DFT results

DFT-r2SCAN run on NSY2 (space group R-3m) finished: density = 5.24 g/cm³, energy above competing phases = 9 meV/atom, cohesive energy = 6.10 eV/atom, states at Fermi level = 0.31 per eV per atom
r2SCAN+D3 run on FMg2N (space group I4_1/amd) finished: density = 3.15 g/cm³, energy above competing phases = 0 meV/atom; vs expt.: density 3.07 g/cm³ (tetragonal, X-ray density, powder X-ray diffraction)
DFT-r2SCAN run on GaO3Sc (space group R3c) finished: density = 5.10 g/cm³, energy above competing phases = 57 meV/atom, cohesive energy = 5.99 eV/atom
r2SCAN+D4 run on Hg2SbF7 (space group C2/m) finished: density = 5.22 g/cm³, energy above competing phases = 11 meV/atom